Calculated properties

With HSE, we obtain for Mn5B2 (C2/c) (+1% uniaxial strain along [010]) a calculated band gap of 0.00 eV. With r²SCAN, we obtain for MnSe (R-3m) a net moment of 0.00 μB per atom. With r2SCAN-L, we obtain for cubic TiS2 (-2.4% uniaxial strain along [001], other dimensions held) an energy relative to the unstrained cell of 3.734 meV/atom and a uniaxial stress, positive in tension of -2.157 GPa. Calculations on C14H8Se2 (P21/c) with HSE06+D3(BJ) (remark: doubtful) yield a hole mass (harmonic mean over directions) of 3.269 m_e.